{"compound": "Gd3AlC", "space_group": "Pm-3m", "system": "-3.6% biaxial strain in the (001) plane, other dimensions held", "method": "PBEsol+U", "magnetization M [μB per atom]": 4.27}
{"compound": "Cu₂O₃Si", "space_group": "Cmc2₁", "system": "+1.6% biaxial strain in the (100) plane, other dimensions held", "method": "r2SCAN+D3(BJ)", "E_strained − E_unstrained [meV per atom]": 7.634, "mean biaxial stress (tension positive) [GPa]": 6.011}
{"compound": "TaRu3", "space_group": "P63/mmc", "method": "PBEsol", "lowest q = 0 optical phonon frequency ν_opt (minus sign if imaginary) [cm-1]": 50.45}
{"compound": "ordered Ba₀.₅Sr₀.₅O₂", "space_group": "Cmmm", "system": "+1% biaxial strain in the (100) plane, other dimensions held", "method": "r2SCAN", "mean NN distance [angstrom]": 1.883, "d_min(Sr–first shell) [angstrom]": 2.668, "longest Sr–X distance (X = first-shell neighbor) [angstrom]": 2.739}
{"compound": "PbSSe₂Sn₂", "space_group": "P3̄m1", "method": "TM", "remark": "doubtful: the cell isn't fully relaxed", "V/N [Å³/atom]": 26.3}
{"compound": "BaCaTe₃Zn", "space_group": "Cmcm", "method": "TM", "effective mass of electrons [m₀]": 0.37}
{"compound": "Al₂InP₃", "space_group": "I4̄m2", "system": "+1% biaxial strain in the (001) plane", "method": "PET-OMat-S (machine-learned potential)", "V/N [Å³/atom]": 22.8}
{"compound": "BaISe", "space_group": "Immm", "method": "PBEsol", "V/N [Å³/atom]": 39.2}